According to r²SCAN, Au at the Cu position (AuCu) (site 1 of 2) in Ag3Cu4 (R3, #146) (1 of 16 replaced) has an electronic DOS in a window of about ±0.4 eV centered on the Fermi energy of 0.275 states/eV per atom.
According to PBEsol, a neutral Ni vacancy defect (VNi) in MgScPdNi (F-43m, #216) (32-atom supercell) has an electronic DOS in a window of about ±0.4 eV centered on the Fermi energy of 0.624 states/eV per atom.
At the LDA level, Li at the Zn position (LiZn) in Sr2MgZn (P4/mmm, #123) (with 10% lithium) shows an electronic DOS in a window of about ±0.4 eV centered on the Fermi energy of 0.815 states/eV per atom.
According to r²SCAN, ZrNbFe2Co2 (Imm2, #44) has an electronic DOS in a window of about ±0.4 eV centered on the Fermi energy of 1.021 states/eV per atom, a degree of spin polarisation around EF of -10.10 % and a maximum spin magnetic moment on a single atom of 2.241 μ_B.
According to WC, Mg at the Bi position (MgBi) in Au6GeBi2 (P-3, #147) (1 of 6 replaced) has an electronic DOS in a window of about ±0.4 eV centered on the Fermi energy of 0.326 states/eV per atom.
According to r²SCAN, Ca4Cu (P-421c, #114) has an electronic DOS in a window of about ±0.4 eV centered on the Fermi energy of 0.897 states/eV per atom, an elastic constant C11 of 48.00 GPa, an elastic constant C12 of 13.19 GPa, an elastic constant C13 of 10.64 GPa, an elastic constant C33 of 37.04 GPa and an elastic constant C44 of 0.05 GPa.
At the HSE06 level, a neutral Zr-on-Hf antisite defect (ZrHf) in Hf3ZrC4 (Pm-3m, #221) (64-atom supercell) (remark: doubtful: the k-mesh, or the interpolation on it, may be too coarse) shows an electronic DOS in a window of about ±0.4 eV centered on the Fermi energy of 0.085 states/eV per atom.
At the r²SCAN+rVV10 level, CaNi4Sb2 (I4/mcm) shows an electronic DOS in a window of about ±0.4 eV centered on the Fermi energy of 0.584 states/eV per atom.
At the MN15-L level, MgAuP (P3m1, #156) shows an electronic DOS in a window of about ±0.4 eV centered on the Fermi energy of 0.191 states/eV per atom.
According to vdW-DF-C09, Ti3Nb3Pt2 (R32, #155) has an electronic DOS in a window of about ±0.4 eV centered on the Fermi energy of 0.783 states/eV per atom.
According to PBEsol, In substituting for Fe in FeCo2Ga (Fm-3m) (1 in 8) has an electronic DOS in a window of about ±0.4 eV centered on the Fermi energy of 0.491 states/eV per atom, a degree of spin polarisation around EF of -0.47 %, a net magnetic moment of the simulation cell (spin only) of 35.19 μ_B and a maximum spin magnetic moment on a single atom of 2.786 μ_B.
At the HISS level, C at the P position (CP) in Ga2AlN2P (P63mc, #186) (1 of 6 replaced) shows an electronic DOS in a window of about ±0.4 eV centered on the Fermi energy of 0.049 states/eV per atom.
According to PBEsol, In substituting for Au in ZrAu (P4/nmm) (1 in 16) has an electronic DOS in a window of about ±0.4 eV centered on the Fermi energy of 0.537 states/eV per atom.
At the r²SCAN+SOC level, Ir3PtGe4 (Pm) shows an electronic DOS in a window of about ±0.4 eV centered on the Fermi energy of 0.353 states/eV per atom.
At the r²SCAN level, Sn2SiGe3 (Pmm2, #25) shows an electronic DOS in a window of about ±0.4 eV centered on the Fermi energy of 0.067 states/eV per atom.
At the r²SCAN+rVV10 level, Ag at the Nb position (AgNb) (site 1 of 2) in NbRh (Pmma, #51) (1 of 12 replaced) shows an electronic DOS in a window of about ±0.4 eV centered on the Fermi energy of 0.815 states/eV per atom.
At the r²SCAN+rVV10 level, Bi at the Cu position (BiCu) in CuCr2Te4 (I41/amd, #141) (1 of 4 replaced) shows an electronic DOS in a window of about ±0.4 eV centered on the Fermi energy of 0.288 states/eV per atom, a degree of spin polarisation around EF of 30.56 %, a net magnetic moment of the simulation cell (spin only) of 22.75 μ_B and a maximum spin magnetic moment on a single atom of 3.278 μ_B.
According to PBEsol, Zr2TiSn (P4/mmm, #123) has an electronic DOS in a window of about ±0.4 eV centered on the Fermi energy of 1.219 states/eV per atom.
At the r²SCAN+SOC level, Hf at the Zr position (HfZr) (13-fold site) in Zr6Sn2O (P4/mnc, #128) (1 of 24 replaced) shows an electronic DOS in a window of about ±0.4 eV centered on the Fermi energy of 0.636 states/eV per atom.
According to PBEsol, a neutral Cr vacancy in CrPt5As (P4/mmm) (28-atom cell) has an electronic DOS in a window of about ±0.4 eV centered on the Fermi energy of 0.751 states/eV per atom, a degree of spin polarisation around EF of 56.02 %, a net magnetic moment of the simulation cell (spin only) of 7.897 μ_B and a maximum spin magnetic moment on a single atom of 2.671 μ_B.
According to OFR2, WIr7 (Fm-3m, #225) has an electronic DOS in a window of about ±0.4 eV centered on the Fermi energy of 0.732 states/eV per atom.
According to PBEsol, Zn at the Au position (ZnAu) in CaYAuAg (F-43m, #216) (1 of 8 replaced) has an electronic DOS in a window of about ±0.4 eV centered on the Fermi energy of 0.661 states/eV per atom.
According to r²SCAN, P substituting for Se (site 1 of 4) in TaMoS2Se2 (P3m1) (1 in 12) has an electronic DOS in a window of about ±0.4 eV centered on the Fermi energy of 0.450 states/eV per atom.
At the rev-vdW-DF2 level, Sb at the Si position (SbSi) (4-fold site) in IrNiSi4 (R-3m, #166) (1 of 16 replaced) shows an electronic DOS in a window of about ±0.4 eV centered on the Fermi energy of 0.270 states/eV per atom.
At the LDA level, Pb at the Mn position (PbMn) (site 2 of 2) in CrMn3S6 (R-3, #148) (1 of 9 replaced) shows an electronic DOS in a window of about ±0.4 eV centered on the Fermi energy of 0.683 states/eV per atom, a degree of spin polarisation around EF of 1.04 %, a net magnetic moment of the simulation cell (spin only) of 19.83 μ_B and a maximum spin magnetic moment on a single atom of 3.719 μ_B.
At the PBEsol level, Sn at the Al position (SnAl) in Ni2AlO4 (I41/amd, #141) (1 of 4 replaced) shows an electronic DOS in a window of about ±0.4 eV centered on the Fermi energy of 0.527 states/eV per atom, a degree of spin polarisation around EF of 60.18 %, a net magnetic moment of the simulation cell (spin only) of 12.99 μ_B and a maximum spin magnetic moment on a single atom of 1.306 μ_B.
According to AM05, Co at the Mn position (Co_Mn) (site 2 of 3) in VMn3Se6 (R3, #146) (1 of 9 replaced) (remark: not the ground state; doubtful) has an electronic DOS in a window of about ±0.4 eV centered on the Fermi energy of 0.817 states/eV per atom, a degree of spin polarisation around EF of -9.00 %, a net magnetic moment of the simulation cell (spin only) of 20.56 μ_B and a maximum spin magnetic moment on a single atom of 2.898 μ_B.
According to v2-sregTM, LiMoOsAl (F-43m, #216) has an electronic DOS in a window of about ±0.4 eV centered on the Fermi energy of 0.209 states/eV per atom.
According to HSE06+D3(BJ), O at the S position (OS) in TaS2 (R-3m, #166) (with 3.12% oxygen) (remark: doubtful: a reported test of magnetic order or of stability may not show what is said of it) has an electronic DOS in a window of about ±0.4 eV centered on the Fermi energy of 0.205 states/eV per atom.
At the optB88-vdW level, CaMg4Ir (Pmma) shows an electronic DOS in a window of about ±0.4 eV centered on the Fermi energy of 0.497 states/eV per atom.
According to PBEsol, Ag at the Cu position (AgCu) (site 2 of 2) in Co7Cu3 (P-6m2, #187) (with 11.1% silver) has an electronic DOS in a window of about ±0.4 eV centered on the Fermi energy of 1.002 states/eV per atom, a degree of spin polarisation around EF of -53.64 %, a net magnetic moment of the simulation cell (spin only) of 32.34 μ_B and a maximum spin magnetic moment on a single atom of 1.566 μ_B.
At the r²SCAN+SOC level, Zr at the Y position (ZrY) (16-fold site) in Y3Cu7Zn2 (C2/m, #12) (1 of 9 replaced) shows an electronic DOS in a window of about ±0.4 eV centered on the Fermi energy of 0.561 states/eV per atom.